Simulation summary

Compound; Case; Method; Wiberg bond order from Al to the ligand's sulfuryl O; Lowest Wiberg index between aluminum and an aqua ligand; WBI_max(Al–OH₂)
[Al(HSO4)(H2O)5]²⁺(aq); "octahedral, singlet, ligand bound by 1 sulfuryl O, protonated at sulfuryl O; ligand, in any protonation state: sulfate"; ωB97M-V/SMD//B3LYP-D4 with no outer waters; 0.44; 0.35; 0.38